DFT results

first-order saddle point on the gas-phase ligand-exchange pathway from ZrF4 + SiCl4 to ZrClF3 + SiCl3F, reaction path with spin multiplicity 1 by ωB97X-D3(BJ) => Zr···F separation in the bond undergoing cleavage 2.25 Å, Mayer bond order of the scissile zirconium–fluorine bond 0.28, Si···Cl separation in the bond undergoing cleavage 2.30 Å, Mayer bond order of the scissile silicon–chlorine bond 0.73, Zr-Cl distance (forming bond) 2.60 Å, Zr–Cl Mayer bond order (forming bond) 0.50
gas-phase conversion of Zr(NH2)F3 to Zr(NH2)2F2 via protonolysis by NH3 with release of HF by ωB97X-D3(BJ) => Zr–F bond distance (reacting bond, first reactant) 1.91 Å, Mayer's bond order for the reacting zirconium-fluorine bond in the first-listed reactant 0.90, first reactant's Hirshfeld charge on zirconium 0.97 e, separation between the H and N atoms of the second reactant's reacting bond 1.01 Å, MBO(H–N) for the reacting bond in the second reactant 1.00
post-reaction complex for the gas-phase ligand metathesis ZrH3F + SiH4 → ZrH4 + SiH3F, spin multiplicity 1 by ωB97X-D3(BJ) => Zr-F bond length (bond that breaks during the reaction) 3.81 Å, Zr-F MBO (bond broken on reaction) 0.03, Si-H bond length (bond that breaks during the reaction) 3.56 Å, Si-H MBO (bond broken on reaction) 0.00, Zr-H internuclear distance for the bond formed in going from reactants to products 1.85 Å, zirconium-hydrogen bond order from Mayer analysis for the bond that the reaction forms 0.97